Compound & Symmetry & Method & Result \\
\hline
BaIrO$_{4}$ & P$\bar{1}$ & r²SCAN & elastic stiffness C45 4.2 GPa; elastic stiffness C46 -1.5 GPa; elastic stiffness C56 5.4 GPa \\
Zr$_{3}$Te$_{2}$ & I4/mmm & r²SCAN+rVV10 & elastic stiffness C11 149 GPa; elastic stiffness C12 79.4 GPa; elastic stiffness C13 17.4 GPa; elastic stiffness C33 50.2 GPa; elastic stiffness C44 24.2 GPa; elastic stiffness C66 93.2 GPa \\
ZrTeSe$_{4}$ & P2/m & r²SCAN+rVV10 & elastic stiffness C11 31.1 GPa; elastic stiffness C12 11.7 GPa; elastic stiffness C13 12.0 GPa; elastic stiffness C22 103 GPa; elastic stiffness C23 23.7 GPa; elastic stiffness C33 108 GPa \\
MnNiRhGa & F$\bar{4}$3m & r²SCAN & elastic stiffness C11 242 GPa; elastic stiffness C12 153 GPa; elastic stiffness C44 113 GPa \\
BiAlCl$_{6}$ & P2$_{1}$/c & r²SCAN+rVV10 & elastic stiffness C11 25.2 GPa; elastic stiffness C12 10.7 GPa; elastic stiffness C13 7.8 GPa; elastic stiffness C22 26.8 GPa; elastic stiffness C23 8.3 GPa; elastic stiffness C33 14.7 GPa \\
Ag$_{2}$SbTe$_{3}$ & Immm & r²SCAN+rVV10 & elastic stiffness C44 16.5 GPa; elastic stiffness C55 32.9 GPa; elastic stiffness C66 17.5 GPa \\
Ba$_{3}$Al$_{2}$N$_{4}$ & Pnna & r²SCAN & elastic stiffness C11 142 GPa; elastic stiffness C12 46.8 GPa; elastic stiffness C13 72.1 GPa; elastic stiffness C22 196 GPa; elastic stiffness C23 24.2 GPa; elastic stiffness C33 132 GPa \\
KCeP$_{4}$O$_{12}$ & P2$_{1}$ & r²SCAN+U & elastic stiffness C44 26.9 GPa; elastic stiffness C55 47.5 GPa; elastic stiffness C66 37.8 GPa; elastic stiffness C15 -6.2 GPa; elastic stiffness C25 -9.4 GPa; elastic stiffness C35 -0.5 GPa \\
Mn3Co2 & R-3m & r²SCAN & elastic stiffness C11 256 GPa; elastic stiffness C12 65.1 GPa; elastic stiffness C13 44.1 GPa; elastic stiffness C33 291 GPa; elastic stiffness C44 70.5 GPa; elastic stiffness C14 -41.0 GPa \\
Y4CS & P2/m & r²SCAN & elastic stiffness C11 108 GPa; elastic stiffness C12 34.2 GPa; elastic stiffness C13 27.6 GPa; elastic stiffness C22 137 GPa; elastic stiffness C23 34.7 GPa; elastic stiffness C33 120 GPa \\
Sr$_{2}$CaSb$_{2}$ & P$\bar{3}$m1 & r²SCAN+rVV10 & elastic stiffness C11 55.9 GPa; elastic stiffness C12 32.1 GPa; elastic stiffness C13 22.7 GPa; elastic stiffness C33 47.1 GPa; elastic stiffness C44 22.3 GPa; elastic stiffness C14 -7.7 GPa \\
LaPdAlN & P4/nmm & r²SCAN & elastic stiffness C11 153 GPa; elastic stiffness C12 97.9 GPa; elastic stiffness C13 96.4 GPa; elastic stiffness C33 228 GPa; elastic stiffness C44 61.0 GPa; elastic stiffness C66 73.3 GPa \\
ZrRhPtCu & Pmmm & r²SCAN & elastic stiffness C11 304 GPa; elastic stiffness C12 156 GPa; elastic stiffness C13 171 GPa; elastic stiffness C22 284 GPa; elastic stiffness C23 153 GPa; elastic stiffness C33 293 GPa \\
Y$_{2}$PtZn & P2$_{1}$/m & r²SCAN & elastic stiffness C44 40.6 GPa; elastic stiffness C55 16.8 GPa; elastic stiffness C66 36.0 GPa; elastic stiffness C15 7.9 GPa; elastic stiffness C25 0.5 GPa; elastic stiffness C35 -2.1 GPa \\
BaAg$_{2}$GeTe$_{3}$Se & P1 & r²SCAN+rVV10 & elastic stiffness C24 -4.5 GPa; elastic stiffness C25 4.0 GPa; elastic stiffness C26 -4.8 GPa; elastic stiffness C34 -7.3 GPa; elastic stiffness C35 8.9 GPa; elastic stiffness C36 -1.5 GPa \\
ScFeRh2 & Fm-3m & r²SCAN & elastic stiffness C11 265 GPa; elastic stiffness C12 130 GPa; elastic stiffness C44 80.4 GPa \\